## Ge6PbSi5 (P3m1, #156), phosphorus incorporated on the germanium sublattice (P_Ge) (site 2 of 6), 1 in 18
PBEsol results
substitution energy: -0.21 eV

## keatite (O2Si), chromium incorporated on the silicon sublattice (Cr_Si) (site 1 of 2), 1 in 12
r²SCAN results
substitution energy: 3.80 eV